[r2SCAN+rVV10] aluminum phosphide (111)A/lead iodide (0001) [4H polytype]: work of separation = 0.533 J/m², shortest distance across = 2.56 Å, interface dipole = -0.426 eV